Calculated properties

Crystal  Symmetry  System  Theory  Remark  Result
orthorhombic SrZn  #62  neutral Zn vacancy defect (VZn), 32-site supercell  GGA-PBEsol  -  density of states within about 0.4 eV of the Fermi level 0.908 states/eV per atom
rhombohedral In2Ga2STe3(11-20) slab  #160  film 6.2 angstroms in thickness  HISS  doubtful: it includes the strain energy of another functional's geometry  surface energy 0.1 J/m²
monoclinic Mo3S2SeTe3  #8  two-dimensional (2D) nanosheet, 1L nanosheet  HSE  -  calculated smallest direct gap 1.779 eV
FeGa2Al6  -  slab model of the (10-10) surface, ~12 Å thick, indexed on the ordered crystal's axes, outermost Al replaced by Tl  SOGGA  -  net moment 0.0 μB per atom